Within PBEsol ΔSCF on r²SCAN+rVV10 geometries, a surface Hf atom (bonded to 6 O, and to O of the adsorbate; 2.0 Å below the adsorbate-free surface's top heavy atom) beside adsorbed atomic O on hydroxylated monoclinic (-111) HfO2 with surface densities of 2.3 × 10¹⁴ cm⁻² terminal OH, 2.3 × 10¹⁴ cm⁻² bridging OH and 2.3 × 10¹⁴ cm⁻² H2O (surface coverage 0.76 nm⁻²) (remark: its lab check passed, but had no case like this; less sure for a transition metal in a compound) is found to have a hafnium 4f7/2 core-electron binding energy shift (ΔCEBE) from the same level in the substrate of 0.06 eV.